{"compound": "Ag5Hf2F13", "space_group": "C2/m", "method": "r2SCAN+rVV10", "bulk modulus [GPa]": 58}
{"compound": "Co3BeAl2", "space_group": "P-3m1", "method": "DFT-r2SCAN", "bulk modulus [GPa]": 200}
{"compound": "La3RhO7", "space_group": "Cmcm", "method": "DFT-r2SCAN", "bulk modulus [GPa]": 121}
{"compound": "CaMgMo6S8", "space_group": "P1", "method": "DFT-r2SCAN", "bulk modulus [GPa]": 75}
{"compound": "orthorhombic CaFeO3", "method": "r2SCAN+U", "bulk modulus [GPa]": 171}
{"compound": "Sr3Zn2As2Se2", "space_group": "R-3m", "method": "r2SCAN+rVV10", "bulk modulus [GPa]": 55}
{"compound": "PdRuSbTe3", "space_group": "P21", "method": "r2SCAN+rVV10", "bulk modulus [GPa]": 101}
{"compound": "Zr2AsTe2", "space_group": "R-3m", "method": "DFT-r2SCAN", "bulk modulus [GPa]": 32}
{"compound": "Pd2S", "space_group": "P-3m1", "method": "DFT-r2SCAN", "bulk modulus [GPa]": 142}
{"compound": "KPb4(AsO4)3", "space_group": "P63", "method": "r2SCAN+rVV10", "bulk modulus [GPa]": 47}
{"compound": "Zr9C4O2", "space_group": "P-3c1", "method": "DFT-r2SCAN", "bulk modulus [GPa]": 181}
{"compound": "Sr2Pa2O7", "space_group": "P21", "method": "DFT-r2SCAN", "bulk modulus [GPa]": 80}
{"compound": "CuAl2PN4", "space_group": "Pmn21", "method": "r2SCAN+rVV10", "bulk modulus [GPa]": 217}
{"compound": "Lu3InCr6O24", "space_group": "C2", "method": "DFT-r2SCAN", "bulk modulus [GPa]": 72}
{"compound": "Ba4W3S7", "space_group": "Fm-3m", "method": "DFT-r2SCAN", "bulk modulus [GPa]": 51}
{"compound": "Li4CaMo3O12", "space_group": "P2/c", "method": "DFT-r2SCAN", "bulk modulus [GPa]": 81}
{"compound": "MgTiN2", "space_group": "R-3m", "method": "r2SCAN+rVV10", "bulk modulus [GPa]": 221}
{"compound": "ThBe13", "space_group": "Fm-3c", "method": "DFT-r2SCAN", "bulk modulus [GPa]": 120}
{"compound": "SeO2", "space_group": "P21", "method": "r2SCAN+rVV10", "bulk modulus [GPa]": 24}
{"compound": "Ca4Be3(SeO4)F12", "space_group": "P1", "method": "r2SCAN+rVV10", "bulk modulus [GPa]": 78}
{"compound": "RbNbO2", "space_group": "P63/mmc", "method": "DFT-r2SCAN", "bulk modulus [GPa]": 148}
{"compound": "NaRh4Si3", "space_group": "P4/mmm", "method": "DFT-r2SCAN", "bulk modulus [GPa]": 140}
{"compound": "NiPd4", "space_group": "I4/mmm", "method": "DFT-r2SCAN", "bulk modulus [GPa]": 184}
{"compound": "Tm2CrO6", "space_group": "C2/c", "method": "DFT-r2SCAN", "bulk modulus [GPa]": 135}